Simulation summary

crystal & space group & case & method & remark & defect formation enthalpy ΔH$_{f}$ [eV] \\
\hline
Ta3Nb2VC6 & C2/m & neutral C vacancy (site 2 of 2), 36-atom cell, from the pure elements & TM & doubtful: it includes the strain energy of another functional's geometry & 0.47 \\
Al$_{3}$As$_{2}$B$_{2}$P$_{3}$ & R3m, #160 & neutral Al vacancy defect (VAl) (next to 4 P), 70-atom cell, μ$_{i}$ = μ$_{i}$(pure element) & optB88-vdW & doubtful: it includes the strain energy of another functional's geometry & 3.21 \\
CuPd$_{3}$Y$_{4}$ & Pmm2, #25 & neutral Y vacancy defect (VY) (next to 1 Cu and 6 Pd), 32-atom cell, μ$_{i}$ = μ$_{i}$(pure element) & HSE06 & doubtful: it includes the strain energy of another functional's geometry & 3.15 \\
CaSbSc & I4/mmm, #139 & neutral antisite Sb on the Ca sublattice (SbCa), 30-atom cell, μ$_{i}$ = μ$_{i}$(pure element) & PBEsol & - & 1.13 \\
Cd$_{4}$Hg$_{2}$S$_{5}$Se & P3m1, #156 & neutral interstitial Ne atom (Ne$_{\mathrm{i}}$), 36-atom cell, μ$_{i}$ = μ$_{i}$(pure element) & PET-OMat-S (machine-learned potential) & - & 0.86 \\
BTe$_{2}$Ti$_{4}$ & I4/m, #87 & neutral B self-interstitial (B$_{\mathrm{i}}$), 28-atom cell, μ$_{i}$ = μ$_{i}$(pure element) & HSE06 & doubtful: it includes the strain energy of another functional's geometry & -0.28 \\
MoS$_{8}$TiW$_{2}$ & P3m1, #156 & neutral interstitial H atom (H$_{\mathrm{i}}$), 48-atom cell, μ$_{i}$ = μ$_{i}$(pure element) & r²SCAN+D3(BJ)+SOC & doubtful: it includes the strain energy of another functional's geometry & 0.12 \\
AlAsGa$_{3}$P$_{3}$ & Pmm2, #25 & neutral As vacancy defect (VAs), 32-atom cell, μ$_{i}$ = μ$_{i}$(pure element) & r2SCAN & - & 3.74 \\
TiV2Ir & P42/mmc & neutral Ti vacancy, 32-atom cell, from the pure elements & LDA & doubtful: it includes the strain energy of another functional's geometry & 3.06 \\
Ca$_{2}$GaPt$_{4}$Zn$_{3}$ & P$\bar{4}$m2, #115 & neutral antisite Ga on the Pt sublattice (GaPt) (site 1 of 3), 30-atom cell, μ$_{i}$ = μ$_{i}$(pure element) & r2SCAN & - & 1.14 \\
Cd4Zn4SSe7 & P3m1 & neutral Cd vacancy (site 4 of 4), 48-atom cell, from the pure elements & r²SCAN+D3(BJ)-ATM & - & 3.27 \\
NbAu2 & I4/mmm & neutral Nb-on-Au antisite, 27-atom cell, Nb-rich & OFR2 & doubtful: it includes the strain energy of another functional's geometry & -0.09 \\
Mo$_{3}$Nb$_{2}$ & R$\bar{3}$m, #166 & neutral Mo vacancy defect (VMo) (next to 2 Mo and 6 Nb), supercell of 35 atoms, under niobium-rich conditions & MACE-MPA-0 (machine-learned potential) & - & 2.92 \\
BiI & P-1 & neutral Bi vacancy (site 4 of 4), 32-atom cell, Bi-rich & LDA & doubtful: it includes the strain energy of another functional's geometry & 1.40 \\
Ga$_{2}$InN$_{6}$Sc$_{3}$ & Amm2, #38 & neutral antisite In on the Sc sublattice (InSc) (site 3 of 3), 24-atom cell, μ$_{i}$ = μ$_{i}$(pure element) & HSE06 & doubtful: it includes the strain energy of another functional's geometry & 4.69 \\
Cd$_{5}$S$_{6}$Zn & Pm, #6 & neutral Cd vacancy defect (VCd) (site 4 of 5), 24-atom cell, μ$_{i}$ = μ$_{i}$(pure element) & PBEsol & doubtful & 3.94 \\
W3Mo3Al2 & R32 & neutral Mo vacancy, 32-atom cell, from the pure elements & rSCAN & doubtful: it includes the strain energy of another functional's geometry & 3.76 \\
InCr4NiSe8 & F-43m & neutral Cr vacancy, 28-atom cell, from the pure elements & r2SCAN & doubtful & 2.95 \\
Pd$_{12}$TaY$_{3}$ & P4/mmm, #123 & neutral Pd vacancy defect (VPd) (site 2 of 5), 32-atom cell, μ$_{i}$ = μ$_{i}$(pure element) & r²SCAN+SOC & doubtful: it includes the strain energy of another functional's geometry & 2.09 \\
Al$_{3}$Hf$_{12}$Zr & P4/mmm, #123 & neutral Hf vacancy defect (VHf) (site 1 of 5), 32-atom cell, μ$_{i}$ = μ$_{i}$(pure element) & rMS-RPBEl & doubtful: it includes the strain energy of another functional's geometry & 2.35 \\
Ag$_{5}$Ba$_{6}$Pd & C2/m, #12 & neutral Ag vacancy defect (VAg) (next to 4 Ag, 8 Ba and 2 Pd), 36-atom cell, μ$_{i}$ = μ$_{i}$(pure element) & HSE06 & doubtful: it includes the strain energy of another functional's geometry & 0.40 \\
In5Al2As6Sb & Cm & neutral As-on-Al antisite (next to 4 As), 28-atom cell, from the pure elements & HSE06 & doubtful: it includes the strain energy of another functional's geometry & 2.52 \\
H$_{2}$KO$_{2}$P & C2/c, #15 & neutral O vacancy defect (VO), 24-atom cell, μ$_{i}$ = μ$_{i}$(pure element) & MACE-MPA-0 (machine-learned potential) & doubtful: it relaxed to a cell whose proportions differ from the given one's by over 8% & 4.25 \\
CdGeYb & P31m, #157 & neutral antisite Cd on the Ge sublattice (CdGe) (next to 6 Cd and 3 Yb), 27-atom cell, μ$_{i}$ = μ$_{i}$(pure element) & PBEsol & doubtful & 0.29 \\